{"formula": "YHf4Co5", "sg": "P4/mmm", "case": "(101) surface, 9.2 Å film", "xc": "HSE", "density of states within about 0.2 eV of the Fermi level [states/eV per atom]": 0.323, "spin polarisation near the Fermi level [%]": 31.04, "largest spin moment on one atom [μB]": 1.694}
{"formula": "NbCo4Al5", "sg": "P4/mmm, tetragonal", "xc": "r²SCAN", "formation energy [eV per atom]": -0.51}
{"formula": "post-perovskite MgSiO3", "case": "(110) face, t_film = 7.7 Å", "xc": "r2SCAN+rVV10", "surface energy [J/m²]": 2.10}
{"formula": "Hf4AlGaS", "sg": "P-1, triclinic", "xc": "GGA-PBEsol", "volume [Å³ per atom]": 18.6}